DFT results

Crystal, Space group, Functional, Formation energy [eV per atom]
AgPtSr2, No. 38, DFT-r2SCAN, -0.60